| crystal | case | theory | remark | BDE at 0 K [eV] |
|---|---|---|---|---|
| gas-phase dissociation SiMeI3 → SiI3 + CH3 | - | B2GP-PLYP-D3(BJ)//ωB97X-D3(BJ) | not checked against measurements | 3.53 |
| CH2Br2 → CH2Br + Br (gas phase) | - | CCSD(T)//ωB97X-D3(BJ) | not checked against measurements | 2.71 |
| the gas-phase dissociation SnMe2(NH2) → SnMe(NH2) + CH3 | - | ωB97M-V//ωB97X-D3(BJ) | not checked against measurements | 1.23 |
| cleavage of the SnF2–OH bond in gas-phase SnF2(OH) | - | r2SCAN-D4//ωB97X-D3(BJ) | not checked against measurements | 1.72 |
| the gas-phase dissociation V(SiH3)Cl3 → VCl3 + SiH3 | - | ωB97M-V//ωB97X-D3(BJ) | not checked against measurements | 1.36 |
| gas-phase dissociation CuCl(NCMe) → Cu(NCMe) + Cl | NCMe: acetonitrile | CCSD(T)//ωB97X-D3(BJ) | not checked against measurements | 5.19 |
| the gas-phase dissociation GaMeI → GaI + CH3 | - | B2GP-PLYP-D3(BJ)//ωB97X-D3(BJ) | not checked against measurements | 0.90 |
| gas-phase dissociation Ir(MeCp)(CO) → Ir(MeCp) + CO | - | ωB97M-V//ωB97X-D3(BJ) | not checked against measurements; far from the other functionals; a ground state's spin is unsure | 2.82 |
| cleavage of the Fe(OAc)–OAc bond in gas-phase Fe(OAc)2 | - | B2GP-PLYP-D3(BJ)//ωB97X-D3(BJ) | not checked against measurements; a ground state's spin is unsure | 4.87 |
| HOF → OH + F (gas phase) | - | ωB97M-V//ωB97X-D3(BJ) | not checked against measurements | 2.04 |
| cleavage of the Se(OH)–OH bond in gas-phase Se(OH)2 | - | B2GP-PLYP-D3(BJ)//ωB97X-D3(BJ) | not checked against measurements | 2.81 |
| gas-phase dissociation Hf(NMe2)3(OMe) → Hf(NMe2)3 + OCH3 | - | r2SCAN-D4//ωB97X-D3(BJ) | not checked against measurements | 5.04 |
| GeFBr → GeBr + F (gas phase) | - | CCSD(T)//ωB97X-D3(BJ) | not checked against measurements | 5.38 |
| cleavage of the SiH–OH bond in gas-phase SiH(OH) | - | ωB97M-V//ωB97X-D3(BJ) | not checked against measurements | 5.17 |
| gas-phase dissociation AlBr3(thf) → AlBr2(thf) + Br | thf: tetrahydrofuran | B2GP-PLYP-D3(BJ)//ωB97X-D3(BJ) | not checked against measurements | 4.59 |
| gas-phase dissociation In(NEtMe)2 → In(NEtMe) + NEtMe | - | r2SCAN-D4//ωB97X-D3(BJ) | not checked against measurements | 0.68 |
| cleavage of the CO–NH bond in gas-phase HNCO | parent molecule: isocyanic acid | ωB97M-V//ωB97X-D3(BJ) | not checked against measurements | 3.75 |
| gas-phase dissociation SnHMe3 → SnMe3 + H | - | ωB97M-V//ωB97X-D3(BJ) | not checked against measurements | 3.25 |
| gas-phase dissociation GeMeBr3 → GeBr3 + CH3 | - | B2GP-PLYP-D3(BJ)//ωB97X-D3(BJ) | not checked against measurements | 3.15 |
| the gas-phase dissociation AlH3(PMe3) → AlH2(PMe3) + H | - | B2GP-PLYP-D3(BJ)//ωB97X-D3(BJ) | not checked against measurements | 3.54 |
| CrO3 → CrO2 + O (gas phase) | - | PBE0-D3(BJ)//ωB97X-D3(BJ) | not checked against measurements; the double hybrid and the other functionals disagree | 3.96 |
| gas-phase dissociation Zr(NEt2) → Zr + NEt2 | - | B2GP-PLYP-D3(BJ)//ωB97X-D3(BJ) | not checked against measurements; a ground state's spin is unsure; an atom's spin-orbit lowering may be too small | 3.51 |
| cleavage of the NbCl5–H2O bond in gas-phase NbCl5(OH2) | - | ωB97M-V//ωB97X-D3(BJ) | not checked against measurements | 0.66 |
| AlCl2(NC4H8) → AlCl(NC4H8) + Cl (gas phase) | ligand: pyrrolidino | ωB97M-V//ωB97X-D3(BJ) | not checked against measurements | 5.21 |
| AlH2(NCO) → AlH(NCO) + H (gas phase) | - | CCSD(T)//ωB97X-D3(BJ) | not checked against measurements | 3.61 |
| the gas-phase dissociation Co(C2Me2)(CO)(NO) → Co(C2Me2)(NO) + CO | C2Me2: 2-butyne | ωB97M-V//ωB97X-D3(BJ) | not checked against measurements; far from the other functionals; spin-contaminated | 1.08 |
| gas-phase dissociation SnH3(vinyl) → SnH3 + C2H3 | - | B2GP-PLYP-D3(BJ)//ωB97X-D3(BJ) | not checked against measurements | 3.25 |
| gas-phase dissociation TeH(OMe) → Te(OMe) + H | - | CCSD(T)//ωB97X-D3(BJ) | not checked against measurements | 2.62 |
| gas-phase dissociation V(NEtMe) → V + NEtMe | - | B2GP-PLYP-D3(BJ)//ωB97X-D3(BJ) | not checked against measurements; a ground state's spin is unsure | 2.77 |
| cleavage of the InF(NH2)–NH2 bond in gas-phase InF(NH2)2 | - | PBE0-D3(BJ)//ωB97X-D3(BJ) | not checked against measurements | 2.83 |
| SeOF2 → SeF2 + O (gas phase) | - | ωB97M-V//ωB97X-D3(BJ) | not checked against measurements | 4.40 |
| the gas-phase dissociation Se(OMe) → Se + OCH3 | - | r2SCAN-D4//ωB97X-D3(BJ) | not checked against measurements | 2.33 |